Computed values

crystal  system  method  remark  Ir 4f7/2 core-level binding energy (CLBE, Fermi-level reference, aligned to one measured peak) [eV]  Ir 4f7/2 binding energy shift relative to the substrate peak [eV]  initial-state contribution to the Ir 4f7/2 core-level shift relative to the substrate peak [eV]  final-state (screening) contribution to the Ir 4f7/2 binding energy shift from the substrate line [eV]
(111) surface of iridium with 25% of its fcc hollows occupied by oxygen in a 2×2 superstructure  surface Ir atom (bonded to 9 Ir, and to Si of the adsorbate; 1.2 Å below the adsorbate-free surface's top heavy atom) beside reacted SiH2Cl2 (split into ClHSi (on Ir and O), OH (with O from the slab, with no bond to the surface) and Cl (on Ir)), surface coverage 0.98 nm⁻²  r2SCAN ΔSCF on r2SCAN+rVV10 geometries  its lab check passed, but had no case like this; other products may be lower  60.56  -0.25  -0.46  0.21